Relaxed structures from a DFT study of Cu at the coincidence interface of Mo(110) with two sheets of graphene

They can include metastable forms and reference structures, such as a clean host or a free molecule. Learned potentials proposed many of the starting structures, and made any amorphous part.

A periodic cell (C88CuMo95), relaxed in r2SCAN+rVV10 with the first 60 atoms held:
184
Lattice="1.8149 10.2666 0 -9.9819 5.1333 0 1.5356 -0.8638 19.158" pbc="T T T"
C -5.473 10.73 13.515
C -4.086 11.024 13.556
C -4.894 8.398 13.664
C -3.52 8.694 13.7
C -5.863 9.403 13.68
C -3.122 10.023 13.72
C -6.438 11.729 13.681
C -6.036 13.057 13.738
C -4.665 13.352 13.743
C -3.699 12.345 13.768
C -5.284 7.086 13.942
C -6.088 4.4 14.004
C 2.191 6.304 14.019
C -2.564 7.698 13.98
C -7.204 9.109 14.049
C -6.99 14.052 14.034
C -4.173 2.376 14.132
C -4.732 4.732 14.127
C -8.411 5.111 14.133
C -7.046 5.419 14.098
C -4.325 6.07 14.054
C -2.96 6.374 14.087
C -6.639 6.76 14.107
C -1.772 10.313 14.091
C 1.794 4.966 14.169
C 1.209 7.289 14.19
C -7.604 7.77 14.231
C -1.184 7.99 14.183
C 1.611 8.627 14.218
C -0.783 9.33 14.216
C 0.599 0.989 14.321
C -1.795 1.696 14.327
C 0.995 2.318 14.279
C -3.769 3.719 14.279
C -2.386 4.034 14.284
C 0.403 4.657 14.289
C -1.989 5.363 14.285
C -0.193 6.996 14.263
C 0.618 9.624 14.3
C -1.373 11.651 14.26
C -0.797 0.695 14.408
C -1.396 3.029 14.396
C 0.005 3.324 14.389
C -0.593 5.658 14.356
Mo -6.158 7.075 16.447
Mo 1.085 1.962 16.542
Mo -7.962 4.524 16.469
Mo -5.227 4.489 16.457
Mo -2.489 4.467 16.54
Mo -3.43 7.044 16.461
Mo 2.043 7.047 16.482
Mo -0.707 7.073 16.534
Mo -7.042 9.609 16.457
Mo -4.327 9.641 16.536
Mo -1.64 9.649 16.503
Mo 1.114 9.608 16.546
Mo -5.235 12.199 16.531
Mo -2.529 12.222 16.48
Mo -1.604 1.899 16.568
Mo 0.206 4.518 16.552
Mo -0.427 2.786 1.737
Mo -9.505 5.355 1.738
Mo -6.796 5.369 1.733
Mo -4.074 5.366 1.743
Mo -7.694 7.931 1.731
Mo -4.975 7.934 1.733
Mo -2.245 7.922 1.749
Mo 0.478 7.929 1.743
Mo -8.596 10.497 1.738
Mo -5.883 10.498 1.732
Mo -3.156 10.488 1.749
Mo -6.79 13.062 1.739
Mo -4.074 13.064 1.743
Mo -3.165 2.797 1.754
Mo -1.334 5.358 1.751
Mo -0.44 10.494 1.751
Mo -1.347 1.509 3.972
Mo -7.71 4.082 3.962
Mo -4.987 4.079 3.966
Mo -2.251 4.073 3.969
Mo 0.462 4.072 3.966
Mo -8.616 6.646 3.972
Mo -5.898 6.645 3.958
Mo -3.166 6.638 3.963
Mo -0.443 6.642 3.968
Mo -6.791 9.209 3.952
Mo -4.082 9.215 3.964
Mo -1.334 9.195 3.983
Mo 1.365 9.214 3.972
Mo -7.705 11.785 3.966
Mo -4.982 11.778 3.957
Mo -2.251 11.774 3.97
Mo 1.334 5.319 6.14
Mo 0.456 0.237 6.215
Mo -3.153 2.796 6.201
Mo -0.458 2.788 6.215
Mo -6.82 5.376 6.184
Mo -4.076 5.359 6.184
Mo -1.371 5.357 6.208
Mo -7.715 7.93 6.188
Mo -4.996 7.929 6.165
Mo -2.264 7.911 6.177
Mo -5.926 10.516 6.195
Mo -3.162 10.497 6.157
Mo -0.414 10.482 6.211
Mo -6.791 13.1 6.166
Mo -4.079 13.068 6.172
Mo 0.493 7.895 6.257
Cu -7.75 11.717 8.114
Mo -7.711 4.124 8.35
Mo -4.998 4.091 8.311
Mo 0.476 4.124 8.309
Mo -5.908 6.667 8.324
Mo -1.391 9.141 8.323
Mo -4.098 9.237 8.312
Mo -2.259 11.733 8.296
Mo -4.98 11.839 8.332
Mo -1.378 1.469 8.414
Mo -2.264 4.026 8.419
Mo -3.179 6.609 8.375
Mo -0.495 6.589 8.384
Mo -8.619 6.728 8.377
Mo -6.777 9.223 8.393
Mo 1.283 9.134 8.528
C -5.038 5.667 10.532
C -5.649 8.008 10.493
C -4.249 8.298 10.512
C -3.862 9.626 10.532
C -2.473 9.933 10.477
C -4.859 10.63 10.479
C -4.447 11.959 10.534
C -5.447 12.952 10.533
C -4.449 3.338 10.601
C -6.833 4.025 10.571
C -5.439 4.324 10.588
C -7.807 5.021 10.646
C -7.419 6.371 10.623
C -6.03 6.667 10.584
C -3.261 7.29 10.639
C -1.875 7.58 10.627
C -1.493 8.93 10.575
C -0.108 9.238 10.577
C -6.247 10.339 10.64
C -2.073 11.278 10.576
C -3.054 12.265 10.551
C 0.799 -0.412 10.696
C -2.499 1.32 10.691
C -3.648 5.965 10.676
C -6.634 9.009 10.691
C 0.285 10.583 10.712
C -0.168 0.613 10.832
C -3.067 3.641 10.811
C 0.85 8.221 10.769
C 2.213 8.523 10.79
C -6.804 12.647 10.813
C -2.088 2.642 10.912
C -2.671 4.965 10.896
C -0.91 6.585 10.902
C 0.456 6.893 10.941
C -8.388 7.362 10.874
C -7.999 8.705 10.891
C -7.202 11.34 10.915
C 0.232 1.928 11.05
C 1.026 4.569 11.137
C -1.313 5.265 11.114
C 1.429 5.9 11.096
C -0.739 2.927 11.204
C -0.345 4.261 11.248
Mo -6.169 3.213 18.648
Mo -7.056 5.775 18.638
Mo -4.338 5.788 18.64
Mo -5.23 8.35 18.644
Mo 0.205 0.647 18.713
Mo -3.454 3.209 18.68
Mo -0.708 3.215 18.72
Mo 2.04 3.224 18.671
Mo -1.616 5.783 18.703
Mo 1.128 5.792 18.677
Mo -2.519 8.337 18.674
Mo 0.2 8.345 18.683
Mo 2.917 8.353 18.676
Mo -6.148 10.928 18.654
Mo -3.44 10.901 18.667
Mo -0.73 10.902 18.69

A periodic cell (C88CuMo95), relaxed in r2SCAN+rVV10 with the first 60 atoms held:
184
Lattice="1.8149 10.2666 0 -9.9819 5.1333 0 1.5356 -0.8638 19.158" pbc="T T T"
C -5.473 10.73 13.515
C -4.086 11.024 13.556
C -4.894 8.398 13.664
C -3.52 8.694 13.7
C -5.863 9.403 13.68
C -3.122 10.023 13.72
C -6.438 11.729 13.681
C -6.036 13.057 13.738
C -4.665 13.352 13.743
C -3.699 12.345 13.768
C -5.284 7.086 13.942
C -6.088 4.4 14.004
C 2.191 6.304 14.019
C -2.564 7.698 13.98
C -7.204 9.109 14.049
C -6.99 14.052 14.034
C -4.173 2.376 14.132
C -4.732 4.732 14.127
C -8.411 5.111 14.133
C -7.046 5.419 14.098
C -4.325 6.07 14.054
C -2.96 6.374 14.087
C -6.639 6.76 14.107
C -1.772 10.313 14.091
C 1.794 4.966 14.169
C 1.209 7.289 14.19
C -7.604 7.77 14.231
C -1.184 7.99 14.183
C 1.611 8.627 14.218
C -0.783 9.33 14.216
C 0.599 0.989 14.321
C -1.795 1.696 14.327
C 0.995 2.318 14.279
C -3.769 3.719 14.279
C -2.386 4.034 14.284
C 0.403 4.657 14.289
C -1.989 5.363 14.285
C -0.193 6.996 14.263
C 0.618 9.624 14.3
C -1.373 11.651 14.26
C -0.797 0.695 14.408
C -1.396 3.029 14.396
C 0.005 3.324 14.389
C -0.593 5.658 14.356
Mo -6.158 7.075 16.447
Mo 1.085 1.962 16.542
Mo -7.962 4.524 16.469
Mo -5.227 4.489 16.457
Mo -2.489 4.467 16.54
Mo -3.43 7.044 16.461
Mo 2.043 7.047 16.482
Mo -0.707 7.073 16.534
Mo -7.042 9.609 16.457
Mo -4.327 9.641 16.536
Mo -1.64 9.649 16.503
Mo 1.114 9.608 16.546
Mo -5.235 12.199 16.531
Mo -2.529 12.222 16.48
Mo -1.604 1.899 16.568
Mo 0.206 4.518 16.552
Mo -3.144 2.803 1.747
Mo -0.41 2.795 1.745
Mo -9.492 5.363 1.741
Mo -6.779 5.369 1.73
Mo -4.056 5.374 1.745
Mo -7.676 7.929 1.733
Mo -4.961 7.939 1.739
Mo 0.492 7.932 1.747
Mo -8.586 10.502 1.743
Mo -5.869 10.499 1.736
Mo -6.776 13.066 1.735
Mo -4.055 13.063 1.743
Mo -1.317 5.367 1.752
Mo -2.232 7.928 1.753
Mo -3.144 10.494 1.751
Mo -0.423 10.499 1.753
Mo -1.328 1.518 3.976
Mo -7.674 4.089 3.96
Mo -4.955 4.09 3.964
Mo -2.231 4.086 3.972
Mo 0.487 4.085 3.97
Mo -8.585 6.652 3.969
Mo -5.867 6.658 3.955
Mo -3.131 6.65 3.971
Mo -0.423 6.657 3.987
Mo -6.779 9.221 3.961
Mo -4.042 9.213 3.97
Mo -1.314 9.211 3.975
Mo 1.397 9.222 3.972
Mo -7.677 11.785 3.979
Mo -4.961 11.789 3.954
Mo -2.229 11.782 3.964
Mo 0.497 0.227 6.202
Mo -3.128 2.826 6.198
Mo -0.412 2.794 6.219
Mo -6.771 5.366 6.187
Mo -4.055 5.381 6.186
Mo -1.34 5.368 6.226
Mo 1.37 5.365 6.191
Mo -7.704 7.921 6.189
Mo -4.972 7.909 6.157
Mo 0.49 7.942 6.227
Mo -5.838 10.484 6.177
Mo -3.102 10.529 6.161
Mo -0.399 10.514 6.206
Mo -6.763 13.073 6.169
Mo -4.024 13.08 6.171
Mo -2.25 7.947 6.253
Cu -4.068 9.234 8.197
Mo -1.32 1.515 8.33
Mo -4.924 4.079 8.342
Mo -2.237 4.067 8.323
Mo -5.867 6.658 8.317
Mo -6.808 9.197 8.292
Mo -7.641 11.767 8.331
Mo -4.946 11.825 8.316
Mo -7.673 4.114 8.352
Mo 0.494 4.111 8.41
Mo -0.377 6.646 8.428
Mo -8.606 6.658 8.412
Mo -3.119 6.655 8.434
Mo 1.398 9.2 8.38
Mo -1.312 9.27 8.384
Mo -2.234 11.766 8.385
C -4.153 9.872 10.339
C -5.96 8.231 10.419
C -4.56 8.535 10.378
C -2.756 10.187 10.45
C -6.55 10.57 10.397
C -5.149 10.872 10.427
C -6.956 9.231 10.523
C -4.751 12.197 10.543
C -5.748 13.204 10.531
C -7.168 4.268 10.627
C -5.767 4.566 10.641
C 1.067 6.116 10.614
C -6.36 6.896 10.601
C -3.586 7.529 10.59
C -2.213 7.828 10.598
C -1.805 9.167 10.631
C -7.535 11.574 10.568
C -3.355 12.51 10.57
C -7.144 12.913 10.56
C -4.773 3.583 10.744
C -5.369 5.907 10.651
C 0.103 7.132 10.706
C -8.338 8.923 10.745
C -2.365 11.517 10.699
C 0.662 4.78 10.833
C -8.157 5.268 10.788
C -3.975 6.203 10.751
C -7.756 6.602 10.77
C -1.257 6.798 10.78
C 0.512 8.475 10.772
C 1.872 8.787 10.806
C -0.45 9.494 10.836
C 0.459 -0.162 11.011
C 1.248 2.46 10.951
C -2.843 1.548 11.09
C -3.42 3.877 11.105
C -3.021 5.207 11.089
C -1.651 5.501 11.142
C -0.062 10.805 11.139
C -0.502 0.832 11.25
C -0.683 4.497 11.203
C -0.101 2.168 11.296
C -2.461 2.873 11.307
C -1.075 3.171 11.393
Mo -7.05 5.781 18.641
Mo -4.331 5.793 18.638
Mo -5.223 8.356 18.645
Mo 0.215 0.649 18.709
Mo -6.162 3.216 18.652
Mo -3.447 3.213 18.677
Mo -0.698 3.218 18.724
Mo 2.05 3.228 18.676
Mo -1.608 5.786 18.703
Mo 1.134 5.793 18.68
Mo -2.511 8.34 18.674
Mo 0.206 8.347 18.686
Mo 2.923 8.354 18.675
Mo -6.142 10.931 18.655
Mo -3.434 10.904 18.666
Mo -0.721 10.904 18.69

A periodic cell (C88CuMo95), relaxed in r2SCAN+rVV10 with the first 60 atoms held:
184
Lattice="1.8149 10.2666 0 -9.9819 5.1333 0 1.5356 -0.8638 19.158" pbc="T T T"
C -5.473 10.73 13.515
C -4.086 11.024 13.556
C -4.894 8.398 13.664
C -3.52 8.694 13.7
C -5.863 9.403 13.68
C -3.122 10.023 13.72
C -6.438 11.729 13.681
C -6.036 13.057 13.738
C -4.665 13.352 13.743
C -3.699 12.345 13.768
C -5.284 7.086 13.942
C -6.088 4.4 14.004
C 2.191 6.304 14.019
C -2.564 7.698 13.98
C -7.204 9.109 14.049
C -6.99 14.052 14.034
C -4.173 2.376 14.132
C -4.732 4.732 14.127
C -8.411 5.111 14.133
C -7.046 5.419 14.098
C -4.325 6.07 14.054
C -2.96 6.374 14.087
C -6.639 6.76 14.107
C -1.772 10.313 14.091
C 1.794 4.966 14.169
C 1.209 7.289 14.19
C -7.604 7.77 14.231
C -1.184 7.99 14.183
C 1.611 8.627 14.218
C -0.783 9.33 14.216
C 0.599 0.989 14.321
C -1.795 1.696 14.327
C 0.995 2.318 14.279
C -3.769 3.719 14.279
C -2.386 4.034 14.284
C 0.403 4.657 14.289
C -1.989 5.363 14.285
C -0.193 6.996 14.263
C 0.618 9.624 14.3
C -1.373 11.651 14.26
C -0.797 0.695 14.408
C -1.396 3.029 14.396
C 0.005 3.324 14.389
C -0.593 5.658 14.356
Mo -6.158 7.075 16.447
Mo 1.085 1.962 16.542
Mo -7.962 4.524 16.469
Mo -5.227 4.489 16.457
Mo -2.489 4.467 16.54
Mo -3.43 7.044 16.461
Mo 2.043 7.047 16.482
Mo -0.707 7.073 16.534
Mo -7.042 9.609 16.457
Mo -4.327 9.641 16.536
Mo -1.64 9.649 16.503
Mo 1.114 9.608 16.546
Mo -5.235 12.199 16.531
Mo -2.529 12.222 16.48
Mo -1.604 1.899 16.568
Mo 0.206 4.518 16.552
Mo -0.414 2.793 1.747
Mo -9.497 5.359 1.742
Mo -6.78 5.363 1.738
Mo -4.058 5.37 1.738
Mo -7.681 7.924 1.729
Mo -4.966 7.937 1.738
Mo 0.486 7.932 1.748
Mo -8.584 10.496 1.744
Mo -5.871 10.498 1.736
Mo -3.146 10.492 1.749
Mo -6.775 13.063 1.738
Mo -4.059 13.062 1.745
Mo -3.148 2.796 1.756
Mo -1.32 5.361 1.751
Mo -2.23 7.926 1.75
Mo -0.421 10.494 1.752
Mo -1.325 1.512 3.977
Mo -7.689 4.086 3.963
Mo -4.959 4.08 3.961
Mo -2.236 4.081 3.977
Mo 0.487 4.08 3.974
Mo -8.588 6.646 3.969
Mo -5.872 6.649 3.962
Mo -3.142 6.642 3.97
Mo -0.422 6.647 3.979
Mo -6.779 9.216 3.955
Mo -4.045 9.208 3.959
Mo -1.329 9.212 3.986
Mo 1.399 9.213 3.984
Mo -7.692 11.788 3.965
Mo -4.961 11.782 3.965
Mo -2.229 11.777 3.967
Mo -5.89 10.479 6.139
Mo 0.5 0.225 6.217
Mo -3.129 2.814 6.193
Mo -0.426 2.782 6.22
Mo 1.361 5.35 6.191
Mo -6.771 5.356 6.19
Mo -4.054 5.376 6.195
Mo -1.336 5.364 6.228
Mo -7.708 7.906 6.194
Mo -4.97 7.924 6.161
Mo -2.238 7.921 6.214
Mo 0.485 7.939 6.225
Mo -3.154 10.521 6.198
Mo -0.407 10.497 6.207
Mo -6.749 13.05 6.204
Mo -4.016 13.099 6.163
Cu -4.915 11.811 8.193
Mo -1.336 1.508 8.328
Mo -4.922 4.053 8.347
Mo -5.877 6.634 8.319
Mo -6.785 9.213 8.311
Mo -4.09 9.2 8.309
Mo -7.664 11.739 8.308
Mo -7.691 4.101 8.381
Mo -2.223 4.081 8.351
Mo 0.479 4.104 8.422
Mo -8.59 6.66 8.408
Mo -3.145 6.651 8.393
Mo -0.381 6.663 8.414
Mo -1.347 9.245 8.386
Mo 1.381 9.206 8.399
Mo -2.194 11.77 8.364
C -6.512 10.607 10.344
C -5.103 10.909 10.301
C -4.699 12.25 10.341
C -5.913 8.276 10.485
C -4.514 8.584 10.529
C -4.115 9.912 10.469
C -2.718 10.22 10.468
C -7.488 11.617 10.526
C -3.302 12.556 10.497
C -7.09 12.958 10.502
C -5.698 13.249 10.484
C -7.122 4.308 10.643
C -5.723 4.607 10.637
C 1.115 6.157 10.614
C -6.317 6.937 10.615
C -6.908 9.271 10.552
C -4.731 3.621 10.721
C -5.323 5.949 10.654
C 0.154 7.172 10.733
C -3.533 7.569 10.672
C -2.16 7.868 10.717
C -1.753 9.205 10.675
C -2.317 11.557 10.657
C 0.711 4.821 10.838
C -3.929 6.244 10.766
C -7.708 6.639 10.815
C 0.567 8.515 10.777
C 1.926 8.831 10.786
C -8.29 8.961 10.755
C -0.396 9.534 10.85
C -8.105 5.306 10.852
C -1.203 6.848 10.871
C 0.512 -0.124 11.049
C 1.298 2.499 10.982
C -2.794 1.586 11.057
C -3.371 3.913 11.056
C -2.97 5.243 11.057
C -0.009 10.847 11.135
C -0.632 4.534 11.198
C -1.601 5.54 11.153
C -0.449 0.87 11.275
C -0.051 2.206 11.319
C -2.411 2.911 11.268
C -1.027 3.208 11.383
Mo -7.05 5.778 18.646
Mo -4.332 5.791 18.634
Mo -5.224 8.354 18.643
Mo 0.211 0.646 18.712
Mo -6.164 3.215 18.65
Mo -3.446 3.212 18.683
Mo -0.698 3.216 18.72
Mo 2.047 3.225 18.673
Mo -1.61 5.784 18.704
Mo 1.135 5.792 18.68
Mo -2.513 8.338 18.673
Mo 0.205 8.345 18.686
Mo 2.923 8.353 18.675
Mo -6.144 10.93 18.655
Mo -3.434 10.903 18.666
Mo -0.723 10.903 18.691

A slab (C88CuMo95), relaxed in r2SCAN+rVV10 with the first 60 atoms held:
184
Lattice="1.8149 10.2666 0 -9.9819 5.1333 0 0 0 30.06" pbc="T T F"
C -5.473 10.73 9.573
C -4.086 11.024 9.614
C -4.894 8.398 9.722
C -5.863 9.403 9.737
C -6.438 11.729 9.739
C -3.52 8.694 9.757
C -3.122 10.023 9.778
C -3.699 12.345 9.825
C -6.036 13.057 9.795
C -4.665 13.352 9.801
C -5.284 7.086 10
C -2.564 7.698 10.038
C -6.088 4.4 10.061
C -4.325 6.07 10.112
C -2.96 6.374 10.145
C -7.204 9.109 10.107
C -1.772 10.313 10.148
C -7.791 11.437 10.077
C -6.99 14.052 10.092
C -4.173 2.376 10.19
C -4.732 4.732 10.185
C -8.411 5.111 10.191
C -7.046 5.419 10.156
C -6.639 6.76 10.165
C 1.209 7.289 10.248
C -1.184 7.99 10.241
C -8.188 10.099 10.226
C -3.769 3.719 10.337
C -2.386 4.034 10.342
C 0.403 4.657 10.347
C -1.989 5.363 10.343
C -0.193 6.996 10.321
C -8.987 7.451 10.337
C -7.604 7.77 10.289
C -0.783 9.33 10.274
C -1.373 11.651 10.318
C -8.371 13.76 10.276
C -1.795 1.696 10.385
C 0.005 3.324 10.447
C -0.593 5.658 10.414
C -9.383 6.122 10.379
C 0.618 9.624 10.358
C -0.797 0.695 10.466
C -1.396 3.029 10.454
Mo -7.962 4.524 12.526
Mo -5.227 4.489 12.514
Mo -3.43 7.044 12.519
Mo -6.158 7.075 12.505
Mo -7.042 9.609 12.515
Mo -7.939 12.18 12.54
Mo -2.529 12.222 12.537
Mo -1.604 1.899 12.626
Mo -2.489 4.467 12.597
Mo 0.206 4.518 12.61
Mo -8.897 7.095 12.6
Mo -0.707 7.073 12.592
Mo -4.327 9.641 12.594
Mo -1.64 9.649 12.56
Mo 1.114 9.608 12.603
Mo -5.235 12.199 12.588
C -4.261 9.552 6.519
C -5.241 10.559 6.49
C -4.837 11.891 6.524
C -4.663 8.225 6.623
C -2.886 9.861 6.57
C -6.616 10.252 6.577
C -2.484 11.19 6.643
C -7.594 11.258 6.634
C -3.464 12.196 6.621
C -7.191 12.589 6.625
C -5.817 12.896 6.598
C -7.232 3.954 6.727
C -3.684 7.222 6.729
C -2.311 7.526 6.727
C -6.035 7.921 6.713
C 0.441 8.154 6.743
C -7.015 8.927 6.709
C -1.909 8.855 6.659
C -0.537 9.161 6.737
C -8.167 13.593 6.73
C -4.881 3.253 6.769
C -5.859 4.259 6.785
C -8.208 4.958 6.834
C -5.458 5.588 6.836
C 1.019 5.82 6.773
C -4.085 5.896 6.844
C -1.334 6.522 6.831
C -6.435 6.596 6.827
C 0.04 6.826 6.78
C -0.137 10.488 6.827
C -1.118 11.494 6.813
C -7.767 14.92 6.83
C -0.579 0.525 6.914
C -2.533 2.553 6.938
C -3.512 3.559 6.905
C 0.62 4.495 6.896
C -3.109 4.89 6.929
C -1.735 5.196 6.941
C -7.807 6.287 6.894
C -8.382 8.623 6.873
C -0.177 1.853 6.995
C -1.158 2.859 7.015
C -0.754 4.19 6.99
C -8.784 7.294 6.953
Mo -6.163 3.215 14.708
Mo -3.447 3.211 14.741
Mo -7.052 5.777 14.699
Mo -4.332 5.79 14.696
Mo -2.512 8.337 14.736
Mo 0.204 8.344 14.738
Mo -7.936 8.356 14.734
Mo -5.225 8.352 14.702
Mo -8.848 10.924 14.733
Mo -6.141 10.928 14.713
Mo -3.437 10.903 14.723
Mo -0.723 10.904 14.746
Mo -7.061 13.486 14.737
Mo -0.7 3.216 14.78
Mo -9.772 5.779 14.769
Mo -1.611 5.783 14.762
Mo -1.615 1.932 16.977
Mo -7.954 4.497 16.956
Mo -5.249 4.503 16.955
Mo -2.528 4.504 16.962
Mo 0.211 4.496 16.974
Mo -8.859 7.059 16.963
Mo -6.139 7.061 16.953
Mo -3.434 7.065 16.954
Mo -0.695 7.059 16.972
Mo -7.051 9.632 16.96
Mo -4.337 9.633 16.952
Mo -1.618 9.626 16.961
Mo 1.104 9.635 16.973
Mo -7.956 12.202 16.959
Mo -5.238 12.196 16.954
Mo -2.522 12.198 16.963
Mo -6.149 3.219 19.187
Mo -3.434 3.22 19.188
Mo -0.703 3.214 19.185
Mo -9.77 5.779 19.189
Mo -7.06 5.784 19.198
Mo -4.328 5.779 19.198
Mo -1.618 5.783 19.188
Mo -7.954 8.343 19.188
Mo -5.239 8.344 19.185
Mo 0.204 8.347 19.195
Mo -2.519 8.352 19.183
Mo -8.865 10.911 19.197
Mo -6.146 10.912 19.192
Mo -3.427 10.917 19.193
Mo -0.709 10.917 19.198
Mo -7.055 13.476 19.184
Mo -1.624 1.915 21.386
Mo -7.959 4.492 21.421
Mo -5.24 4.5 21.414
Mo 0.217 4.514 21.385
Mo -6.149 7.062 21.413
Mo -3.43 7.07 21.421
Mo -0.714 7.069 21.428
Mo -7.05 9.616 21.429
Mo -4.326 9.63 21.425
Mo -1.607 9.636 21.433
Mo 1.123 9.626 21.428
Mo -7.967 12.192 21.433
Mo -5.248 12.198 21.425
Mo -2.524 12.212 21.429
Mo -2.489 4.477 21.452
Mo -8.9 7.085 21.452
Mo -3.478 3.247 23.539
Cu -0.703 3.214 23.504
Mo -9.744 5.741 23.536
Mo -1.645 5.82 23.536
Mo -7.911 8.315 23.538
Mo 0.204 8.347 23.542
Mo -8.904 10.879 23.526
Mo -6.148 10.907 23.546
Mo -3.426 10.921 23.546
Mo -0.671 10.95 23.526
Mo -6.155 3.211 23.56
Mo -7.051 5.769 23.552
Mo -4.338 5.793 23.551
Mo -5.235 8.351 23.56
Mo -2.499 8.368 23.564
Mo -7.076 13.461 23.565

A slab (C88CuMo96), relaxed in r2SCAN+rVV10 with the first 60 atoms held:
185
Lattice="1.8149 10.2666 0 -9.9819 5.1333 0 0 0 30.06" pbc="T T F"
C -5.473 10.73 9.573
C -4.086 11.024 9.614
C -4.894 8.398 9.722
C -5.863 9.403 9.737
C -6.438 11.729 9.739
C -3.52 8.694 9.757
C -3.122 10.023 9.778
C -3.699 12.345 9.825
C -6.036 13.057 9.795
C -4.665 13.352 9.801
C -5.284 7.086 10
C -2.564 7.698 10.038
C -6.088 4.4 10.061
C -4.325 6.07 10.112
C -2.96 6.374 10.145
C -7.204 9.109 10.107
C -1.772 10.313 10.148
C -7.791 11.437 10.077
C -6.99 14.052 10.092
C -4.173 2.376 10.19
C -4.732 4.732 10.185
C -8.411 5.111 10.191
C -7.046 5.419 10.156
C -6.639 6.76 10.165
C 1.209 7.289 10.248
C -1.184 7.99 10.241
C -8.188 10.099 10.226
C -3.769 3.719 10.337
C -2.386 4.034 10.342
C 0.403 4.657 10.347
C -1.989 5.363 10.343
C -0.193 6.996 10.321
C -8.987 7.451 10.337
C -7.604 7.77 10.289
C -0.783 9.33 10.274
C -1.373 11.651 10.318
C -8.371 13.76 10.276
C -1.795 1.696 10.385
C 0.005 3.324 10.447
C -0.593 5.658 10.414
C -9.383 6.122 10.379
C 0.618 9.624 10.358
C -0.797 0.695 10.466
C -1.396 3.029 10.454
Mo -7.962 4.524 12.526
Mo -5.227 4.489 12.514
Mo -3.43 7.044 12.519
Mo -6.158 7.075 12.505
Mo -7.042 9.609 12.515
Mo -7.939 12.18 12.54
Mo -2.529 12.222 12.537
Mo -1.604 1.899 12.626
Mo -2.489 4.467 12.597
Mo 0.206 4.518 12.61
Mo -8.897 7.095 12.6
Mo -0.707 7.073 12.592
Mo -4.327 9.641 12.594
Mo -1.64 9.649 12.56
Mo 1.114 9.608 12.603
Mo -5.235 12.199 12.588
C -4.3 9.595 6.505
C -5.281 10.602 6.48
C -4.877 11.933 6.525
C -4.702 8.267 6.603
C -1.948 8.897 6.643
C -2.925 9.903 6.561
C -6.655 10.295 6.559
C -2.524 11.232 6.643
C -7.633 11.301 6.615
C -3.504 12.238 6.625
C -7.231 12.631 6.619
C -5.856 12.938 6.601
C -7.271 3.996 6.732
C 0.979 5.862 6.745
C -3.724 7.264 6.706
C -2.35 7.569 6.702
C -6.075 7.963 6.694
C 0.402 8.197 6.728
C -7.055 8.969 6.686
C -0.577 9.204 6.728
C -8.207 13.636 6.725
C -4.92 3.295 6.772
C -5.899 4.302 6.787
C -8.248 5 6.836
C -5.497 5.631 6.828
C -4.125 5.939 6.827
C -6.474 6.638 6.815
C -1.373 6.564 6.801
C 0 6.868 6.753
C -8.422 8.665 6.85
C -0.177 10.53 6.825
C -1.158 11.536 6.813
C -7.806 14.962 6.831
C -0.619 0.567 6.912
C -2.572 2.595 6.934
C -3.551 3.602 6.9
C 0.58 4.537 6.866
C -3.148 4.932 6.912
C -1.774 5.238 6.914
C -7.846 6.33 6.887
C -8.823 7.337 6.939
C -0.216 1.896 6.986
C -1.197 2.902 7.002
C -0.793 4.233 6.964
Mo -6.163 3.215 14.708
Mo -3.447 3.212 14.74
Mo -7.05 5.778 14.701
Mo -4.333 5.789 14.698
Mo -2.513 8.336 14.732
Mo 0.204 8.345 14.74
Mo -7.935 8.355 14.732
Mo -5.223 8.353 14.702
Mo -8.848 10.924 14.734
Mo -6.143 10.929 14.714
Mo -3.435 10.904 14.724
Mo -0.723 10.904 14.748
Mo -7.059 13.488 14.734
Mo -0.7 3.216 14.78
Mo -9.771 5.779 14.768
Mo -1.611 5.782 14.76
Mo -1.616 1.932 16.973
Mo -7.956 4.496 16.957
Mo -5.245 4.501 16.956
Mo -2.526 4.502 16.963
Mo 0.214 4.498 16.968
Mo -8.859 7.061 16.964
Mo -6.142 7.061 16.954
Mo -3.431 7.067 16.953
Mo -0.698 7.061 16.967
Mo -7.048 9.632 16.958
Mo -4.335 9.631 16.951
Mo -1.615 9.629 16.965
Mo 1.109 9.635 16.971
Mo -7.957 12.202 16.963
Mo -5.237 12.199 16.954
Mo -2.524 12.2 16.965
Mo -6.149 3.219 19.193
Mo -3.429 3.215 19.195
Mo -0.702 3.215 19.189
Mo -9.775 5.783 19.193
Mo -7.052 5.781 19.193
Mo -4.334 5.78 19.191
Mo -1.612 5.78 19.186
Mo -7.955 8.346 19.191
Mo -5.239 8.345 19.188
Mo -2.52 8.348 19.187
Mo 0.207 8.35 19.193
Mo -8.864 10.915 19.194
Mo -6.142 10.915 19.187
Mo -3.429 10.918 19.189
Mo -0.705 10.917 19.197
Mo -7.051 13.483 19.189
Mo -1.609 1.932 21.434
Mo -7.966 4.507 21.433
Mo -5.235 4.492 21.432
Mo -2.519 4.499 21.427
Mo 0.216 4.513 21.4
Mo -8.865 7.065 21.426
Mo -6.146 7.064 21.426
Mo -3.428 7.057 21.421
Mo -0.703 7.066 21.418
Mo -7.049 9.63 21.419
Mo -4.334 9.631 21.418
Mo -1.621 9.619 21.401
Mo 1.116 9.629 21.428
Mo -7.958 12.204 21.423
Mo -5.239 12.2 21.426
Mo -2.523 12.201 21.426
Mo -0.669 3.259 23.545
Mo -2.525 8.342 23.538
Mo -8.861 10.921 23.536
Mo -0.736 10.873 23.543
Mo -6.139 3.214 23.564
Mo -3.421 3.212 23.604
Mo -9.781 5.787 23.605
Mo -7.064 5.783 23.563
Mo -4.329 5.771 23.561
Mo -1.616 5.784 23.557
Mo -7.958 8.347 23.559
Mo -5.241 8.344 23.554
Mo 0.212 8.347 23.557
Mo -6.142 10.919 23.553
Mo -3.429 10.916 23.56
Mo -7.054 13.494 23.561
Cu -1.61 1.932 25.444
